Computed values

With r²SCAN, we obtain for the P_C–v_C center in 4H-silicon carbide [P63mc] (4H polytype, charge state +1, point group Cs) a mean P–Si distance (defect P to 3 Si neighbours) of 2.169 Å and a total spin moment m_spin of 0 Bohr magnetons.